Calculated properties

At the r2SCAN level, the (331) pyrochlore neodymium hafnium oxide surface shows a specific surface energy of 1.39 J/m^2. According to r2SCAN+rVV10, the (01-18) rhombohedral CdAlAsSe surface (space group #160) has a specific surface energy of 0.71 J/m^2. According to r2SCAN, the (112) surface of RbAlO2 (space group I-42d) has a specific surface energy of 1.25 J/m^2. At the r2SCAN level, the (110) tetragonal Cs2ZnSnTe4 surface (space group #121) (remark: may be polar) shows a specific surface energy of 0.52 J/m^2. According to r2SCAN, the (113) surface of CaNbPd6 (space group P4/mmm) has a specific surface energy of 1.61 J/m^2. According to r2SCAN, the (103) tetragonal Y2GeO2 surface (space group #139) (remark: perhaps lowered by a distortion) has a specific surface energy of 0.59 J/m^2. At the r2SCAN+rVV10 level, the (112) tetragonal ordered In0.5Al0.5Bi surface (space group #115) shows a specific surface energy of 0.49 J/m^2. At the r2SCAN+rVV10 level, the (130) tetragonal Nb3Si surface shows a specific surface energy of 2.73 J/m^2. At the r2SCAN level, the (001) orthorhombic Dy3Cu2Ga3 surface (space group #63) shows a specific surface energy of 1.25 J/m^2. According to r2SCAN, the (130) orthorhombic ordered In0.5Al0.5N surface (space group #26) has a specific surface energy of 1.86 J/m^2. According to r2SCAN+rVV10, the (10-1) monoclinic Pb7ZrSn8Te16 surface (space group #12) has a specific surface energy of 0.39 J/m^2. According to r2SCAN+U+rVV10, the (1-10) triclinic Li4Ni3Ti5O16 surface (space group #1) has a specific surface energy of 1.13 J/m^2. At the r2SCAN+U+rVV10 level, the (112) tetragonal CaCuF4 surface (space group #140) shows a specific surface energy of 0.77 J/m^2. According to r2SCAN, the (11-23) rhombohedral PtAg6 surface (space group #166) (remark: perhaps lowered by a distortion) has a specific surface energy of 1.11 J/m^2. At the r2SCAN level, the (010) orthorhombic MoPt2Si3 surface (space group #26) shows a specific surface energy of 2.02 J/m^2. At the r2SCAN+rVV10 level, the (210) tetragonal ordered Hf0.5Ti0.5N surface (space group #123) shows a specific surface energy of 2.37 J/m^2. According to r2SCAN, the (102) surface of Tc3Fe13 (space group Amm2) has a specific surface energy of 2.76 J/m^2. According to PBEsol, the (210) surface of ScNi2Al (space group Fm-3m) (no spin) has a specific surface energy of 2.04 J/m^2. According to r2SCAN+rVV10, the (310) orthorhombic AgZnGaSe3 surface (space group #20) has a specific surface energy of 0.47 J/m^2. According to r2SCAN+rVV10, the (010) monoclinic Zn2InBi5 surface (space group #8) has a specific surface energy of 0.41 J/m^2. At the r2SCAN level, the (101) surface of TbMo2Al4 (space group I4/mmm) shows a specific surface energy of 1.88 J/m^2. According to r2SCAN, the (101) tetragonal GdRu4Sn4Sb2 surface (space group #121) has a specific surface energy of 1.39 J/m^2. At the r2SCAN level, the (102) surface of Na3Ca2TaO6 (space group Fddd) shows a specific surface energy of 1.02 J/m^2. According to r2SCAN, the (01-11) trigonal BaCa2MgSi2O8 surface (space group #147) has a specific surface energy of 1.11 J/m^2. At the r2SCAN level, the (105) surface of HfZr3O8 (space group I-42m) shows a specific surface energy of 1.47 J/m^2. At the r2SCAN level, the (113) tetragonal ScPt5Si surface (space group #123) shows a specific surface energy of 1.99 J/m^2. At the r2SCAN level, the (104) tetragonal Mg2ZrSn surface (space group #129) shows a specific surface energy of 0.77 J/m^2. According to r2SCAN, the (110) surface of AuGe32Si31 (space group P-43m) has a specific surface energy of 1.34 J/m^2. At the r2SCAN+rVV10 level, the (11-20) hexagonal In2Bi surface (space group #194) shows a specific surface energy of 0.44 J/m^2. According to r2SCAN, the (102) tetragonal ordered ZnGe0.125Si0.875Sb2 surface (space group #82) (remark: may be polar) has a specific surface energy of 0.66 J/m^2. According to r2SCAN+D4, the (0001) CdI2-type zirconium(IV) selenide surface has a specific surface energy of 0.12 J/m^2. At the r2SCAN level, the (331) face-centered cubic praseodymium surface shows a specific surface energy of 0.90 J/m^2.